We ran r²SCAN on hexagonal AlTiOs₂ (#194) and found that its bulk modulus is 212 GPa.
We ran G0W0 with spin-orbit coupling on Mg2GeS4 (Imma) and found that its computed band gap is 1.66 eV.
When BiNbO4 (C2/c) is calculated with HSE (remark: with spin-orbit coupling), the energy above competing phases is 45 meV/atom.
We ran r2SCAN+rVV10 on hexagonal zirconium diiodide (#194) and found that its formation energy is -1.02 eV per atom. In the lab, ZrI2 (phase not stated) shows a formation enthalpy of -62 kcal/mol (298 K).
We ran r²SCAN on orthorhombic Ag₅KSi₃O₉ (#19) and found that its volume is 14.4 Å³ per atom.
We ran scattering in proportion to the density of states in r2SCAN with spin-orbit coupling on orthorhombic CoGeTe (#61) (temperature: 600, doping: 21) and found that its Seebeck coefficient with 10²¹ electrons per cm³ at 600 K, with scattering in proportion to the density of states is -33 μV/K and its Seebeck coefficient with 10²¹ holes per cm³ at 600 K, with scattering in proportion to the density of states is 22 μV/K.
When monoclinic Se₂S (#14) is calculated with HSE, the computed least direct gap is 2.40 eV.
When Cu3Zn2Ga (P4/mmm) is calculated with r²SCAN, the shear modulus is 35 GPa and the Young's modulus is 96 GPa.